DFT results

[rev-vdW-DF2] orthorhombic MnGeSSe in #31: average DOS within approximately ±0.2 eV of the Fermi level = 0.196 states/eV per atom, near-EF spin polarization = 6.51 %, largest on-site spin moment = 4.281 Bohr magnetons
[DFT-PBEsol] orthorhombic TaNbAsBi in #44, under 7.5 GPa: average DOS within approximately ±0.2 eV of the Fermi level = 0.244 states/eV per atom, mean carrier speed at the Fermi energy = 4.311 10⁵ m/s
[DFT-PBEsol] NbMo2CN2 in P-6m2, +1% biaxial strain in the (11-20) plane, other dimensions held: average DOS within approximately ±0.2 eV of the Fermi level = 0.302 states/eV per atom, energy relative to the unstrained structure = 5.553 meV per atom, average in-plane stress (σxx + σyy)/2 (tensile > 0) = 8.854 GPa
[DFT-PBE] cubic TiPd₃ in #221, in the unit cell of TiRh₃ (remark: doubtful): average DOS within approximately ±0.2 eV of the Fermi level = 0.305 states/eV per atom
[DFT-PBE] orthorhombic WGeSi in #63 (remark: doubtful): average DOS within approximately ±0.2 eV of the Fermi level = 0.144 states/eV per atom
[BLYP] ZrIr in Pm-3m (remark: doubtful): average DOS within approximately ±0.2 eV of the Fermi level = 1.062 states/eV per atom, mean carrier speed at the Fermi energy = 4.884 10⁵ m/s
[DFT-PBEsol] Zr₃VS₈, 2D sheet: average DOS within approximately ±0.2 eV of the Fermi level = 0.358 states/eV per atom, near-EF spin polarization = 94.81 %, largest on-site spin moment = 0.941 Bohr magnetons
[rev-vdW-DF2] rhombohedral SnSi₄C₃Ge₂ in #160: average DOS within approximately ±0.2 eV of the Fermi level = 0.158 states/eV per atom
[DFT-PBE] rhombohedral Co₃PdGeSi₃ in #146: average DOS within approximately ±0.2 eV of the Fermi level = 0.443 states/eV per atom
[DFT-PBEsol] rock-salt titanium nitride in #225, +1% biaxial strain parallel to (110): average DOS within approximately ±0.2 eV of the Fermi level = 0.412 states/eV per atom, mean carrier speed at the Fermi energy = 7.169 10⁵ m/s, energy relative to the unstrained structure = 3.429 meV per atom, average in-plane stress (σxx + σyy)/2 (tensile > 0) = 6.040 GPa
[DFT-PBE] rock-salt titanium carbide: average DOS within approximately ±0.2 eV of the Fermi level = 0.151 states/eV per atom, mean carrier speed at the Fermi energy = 5.642 10⁵ m/s
[DFT-PBEsol] rhombohedral AgCu₅Al₂ in #166: average DOS within approximately ±0.2 eV of the Fermi level = 0.268 states/eV per atom
[DFT-PBE] trigonal SrCdAlSi₂ in #156: average DOS within approximately ±0.2 eV of the Fermi level = 0.408 states/eV per atom
[WC] tetragonal NbMoO₅ in #107: average DOS within approximately ±0.2 eV of the Fermi level = 0.282 states/eV per atom
[DFT-PBE] CoP4 in Immm, at 6 GPa: average DOS within approximately ±0.2 eV of the Fermi level = 0.507 states/eV per atom
[DFT (LDA)] Pb4C3Ge in P3m1: average DOS within approximately ±0.2 eV of the Fermi level = 0.299 states/eV per atom
[DFT-PBE] rhombohedral RuCoSi₄ in #166: average DOS within approximately ±0.2 eV of the Fermi level = 0.328 states/eV per atom
[rSCAN] hexagonal Ni₆BSi₂ in #189: average DOS within approximately ±0.2 eV of the Fermi level = 0.426 states/eV per atom
[DFT-PBEsol] hexagonal TiMoGe in #189: average DOS within approximately ±0.2 eV of the Fermi level = 0.877 states/eV per atom
[DFT-r2SCAN] CrB-type tungsten monoboride: average DOS within approximately ±0.2 eV of the Fermi level = 0.373 states/eV per atom, mean carrier speed at the Fermi energy = 7.029 10⁵ m/s
[DFT-PBE] rock-salt indium nitride in #225, uniaxially strained by +1.6% along [001], zero transverse strain (remark: doubtful): average DOS within approximately ±0.2 eV of the Fermi level = 0.022 states/eV per atom
[optB88-vdW] Ti2PbCN2 in P3m1, on the lattice of Ti2NiCN2 (remark: doubtful): average DOS within approximately ±0.2 eV of the Fermi level = 0.110 states/eV per atom
[SCAN] orthorhombic NbNiSi₄ in #22, under 8 GPa: average DOS within approximately ±0.2 eV of the Fermi level = 0.626 states/eV per atom
[PBE+SOC] TaMoS₄, 2D sheet: average DOS within approximately ±0.2 eV of the Fermi level = 0.451 states/eV per atom